DFT results

Calculations on the protonolysis reaction Ta(CH₃O)₅(g) + HCOOH(g) → Ta(CH₃O)₄(HCOO)(g) + CH₃OH(g) with r2SCAN-D4//ωB97X-D3(BJ) (remark: the same calculation in ωB97M-V missed its lab check on transition metals' reaction enthalpies) yield a molar reaction enthalpy ΔrH at T = 298 K of -49.2 kJ mol⁻¹.